First-principles data

crystal; symmetry; system; functional; remark; energy of formation [eV]
RuAgSn4; Fmmm; neutral Ru interstitial, 24-atom cell, from the pure elements; DFT-HSE06; doubtful: it includes the strain energy of another functional's geometry; 0.23
Zr5TiN6; P-3m1; neutral N vacancy (site 2 of 3), 36-atom cell, from the pure elements; DFT-r2SCAN; -; 3.17
PtAu2Cu3; C2/m, no. 12; point defect O_i×, 36-atom cell, chemical potentials of the pure elements; DFT-HSE06; doubtful: it includes the strain energy of another functional's geometry; 1.56
In5As3Sb2; C2/m, no. 12; point defect As_In× (site 1 of 3), 30-atom cell, chemical potentials of the pure elements; DFT-HSE06; doubtful: it includes the strain energy of another functional's geometry; 0.43
Si8CGe7; Cm, no. 8; point defect Ge_Si× (site 3 of 6), 32-atom cell, chemical potentials of the pure elements; DFT-r2SCAN; -; 0.13
Zn2SeTe; R3m, no. 160; point defect Zn_Te×, 28-atom cell, chemical potentials of the pure elements; DFT-PBEsol; -; 3.29
YCo3Cu2; P6/mmm; neutral Y vacancy, 36-atom cell, from the pure elements; DFT-HSE06; doubtful: it includes the strain energy of another functional's geometry; 3.84
GaAl2As3; P3m1, no. 156; point defect V_As× (next to 1 Al and 3 Ga), 24-atom cell, chemical potentials of the pure elements; DFT-PBEsol; -; 3.05
Fe6Co2PdNi3; P2/m, no. 10; point defect Ni_Fe× (next to 3 Co, 4 Fe, 3 Ni and 2 Pd), 24-atom cell, chemical potentials of the pure elements; TM; doubtful: it includes the strain energy of another functional's geometry; -0.20
MgScPd6; P4/mmm; neutral Mg-on-Sc antisite, 32-atom cell, from the pure elements; DFT-PBEsol; -; 1.65
ZrPt3Se5Te3; P3m1, no. 156; point defect V_Se× (site 3 of 5), 36-atom cell, chemical potentials of the pure elements; optB88-vdW; doubtful: it includes the strain energy of another functional's geometry; 1.87
Pb6SnSSe6; Cm; neutral Pb vacancy (site 4 of 6), 42-atom cell, from the pure elements; r2SCAN+rVV10; doubtful: it includes the strain energy of another functional's geometry; 2.06
LaNiRuGe2; I-4m2, no. 119; point defect La_Ru×, 25-atom cell, chemical potentials of the pure elements; DFT-HSE06; doubtful: it includes the strain energy of another functional's geometry; 2.23
UNi4Zn; F-43m; neutral U on the Zn site, 24-atom cell, μi = μi(pure element); PET-OMat-S (machine-learned potential); -; 0.27
TiCuAl2; P1; neutral Cu vacancy, 36-atom cell, from the pure elements; OFR2; doubtful: it includes the strain energy of another functional's geometry; 1.23
Y8PtSe3S4; R-3m, no. 166; point defect B_i×, 32-atom cell, chemical potentials of the pure elements; DFT-HSE06; doubtful: it includes the strain energy of another functional's geometry; 2.58